Calculated properties

Formula & Symmetry & Method & Result \\
\hline
CaNi2SiAs & I4mm & r2SCAN meta-GGA & ε_2 at 0.5 eV excluding the intraband (Drude) term 54; ε_2 at 0.75 eV excluding the intraband (Drude) term 32; ε_2 at 1 eV excluding the intraband (Drude) term 18; ε_2 at 1.25 eV excluding the intraband (Drude) term 15; ε_2 at 1.5 eV excluding the intraband (Drude) term 12; ε_2 at 2 eV excluding the intraband (Drude) term 8.1 \\
MgAl2 & I4_1/amd, No. 141 & r2SCAN meta-GGA & worst-axis ρ_0λ 8.72 ×10⁻¹⁶ Ω m² \\